Calculated properties

| compound | case | method | remark | result |
|---|---|---|---|---|
| cyclo[C(CH2CH3)(Si)CHCHCHCH] adsorbate on Ni-terminated Ni2Si(100) in the δ phase (setting with b < a < c) | - | rev-vdW-DF2 | - | net adsorbate charge (Bader partitioning of the electron density) 0.07 e; work function change upon adsorption at one adsorbate per 1.05 nm² -0.82 eV; upper end of the adsorbate's harmonic vibrational spectrum 3094 cm⁻¹ |
| AlEt3 adsorbed on bare Si0.5Ge0.5(100), with buckled dimers (p(2×2)) | coverage 0.82 per nm², intact | r2SCAN+rVV10 | one random arrangement of the alloy; at best metastable, as a reacted form is lower in r2SCAN+rVV10 | Bader net charge on the adsorbed molecule or its fragments 0.03 e; shift in the local vacuum level above the surface upon adsorption -0.02 eV |
| PF3 adsorbed on Al/Ni-terminated NiAl(110) precovered with 4.9 Al(CH3) per nm² | 1.64 nm² cell | rev-vdW-DF2 | - | net adsorbate charge (Bader partitioning of the electron density) -0.24 e; ΔΦ (after minus before adsorption) 0.14 eV; upper end of the adsorbate's harmonic vibrational spectrum 774 cm⁻¹ |
| EtSH adsorbed on bare monoclinic HfO2(001) | coverage 0.95 per nm², intact | r2SCAN+rVV10 | the surface is metastable, as it has a lower form; at best metastable, as a reacted form is lower in r2SCAN+rVV10 | Bader net charge on the adsorbed molecule or its fragments 0.07 e; shift in the local vacuum level above the surface upon adsorption -0.71 eV |
| SiF4 adsorbed on bare Co(0001) | coverage 1.19 per nm², intact | r2SCAN+rVV10 | - | Bader net charge on the adsorbed molecule or its fragments -0.08 e; change in surface work function due to the adsorbate -0.15 eV; adsorbate magnetic moment, Hirshfeld spin analysis, magnitude 0.04 μ_B |
| cyclo[C(CH(CH2)(CH3))CHCHC(CH3)CHCH] adsorbed on Ru(10-15) | - | rev-vdW-DF2 | - | net adsorbate charge (Bader partitioning of the electron density) -0.42 e; work function change upon adsorption at one adsorbate per 1.69 nm² -0.63 eV; upper end of the adsorbate's harmonic vibrational spectrum 3073 cm⁻¹ |
| HNMe2 adsorbed on fluorinated monoclinic ZrO2(-111), with 18.0 F per nm² | coverage 0.75 per nm², intact | r2SCAN+rVV10 | the surface is metastable, as it has a lower form; a bond of the surface opens | Bader net charge on the adsorbed molecule or its fragments 0.17 e; shift in the local vacuum level above the surface upon adsorption -0.65 eV |
| Ge(OMe)4 adsorbed on hydroxylated α-Al2O3(0001), with 15.3 bridging OH per nm² | coverage 0.73 per nm², intact | r2SCAN+rVV10 | - | Bader net charge on the adsorbed molecule or its fragments 0.01 e; shift in the local vacuum level above the surface upon adsorption -0.38 eV |
| CH2C(O)N* on Cu(111) | - | rev-vdW-DF2 | - | net adsorbate charge (Bader partitioning of the electron density) -1.21 e; work function change upon adsorption at one adsorbate per 0.9 nm² 0.12 eV; upper end of the adsorbate's harmonic vibrational spectrum 3104 cm⁻¹ |
| Ir(CH2CHCH2)(CO)2* on Ir(111) | - | rev-vdW-DF2 | - | net adsorbate charge (Bader partitioning of the electron density) -0.06 e; work function change upon adsorption at one adsorbate per 1.03 nm² -0.78 eV; upper end of the adsorbate's harmonic vibrational spectrum 3108 cm⁻¹ |
| SiFI2 adsorbed on Ru/Si-terminated CsCl-type RuSi(110) | - | rev-vdW-DF2 | - | net adsorbate charge (Bader partitioning of the electron density) 0.03 e; work function change upon adsorption at one adsorbate per 0.97 nm² -0.14 eV; upper end of the adsorbate's harmonic vibrational spectrum 831 cm⁻¹ |
| TiF4 on the bare TiN(100) surface | coverage 0.86 per nm², intact | r2SCAN+rVV10 | - | Bader net charge on the adsorbed molecule or its fragments -0.92 e; change in surface work function due to the adsorbate 0.66 eV |